{"formula": "cubic Pb4Te3Se", "sg": "Pm-3m", "xc": "r²SCAN+rVV10", "ΔEf [eV/atom]": -0.51}
{"formula": "LaCuAsI", "sg": "P-3m1", "xc": "HSE06 hybrid DFT", "theoretical band-gap energy [eV]": 1.41}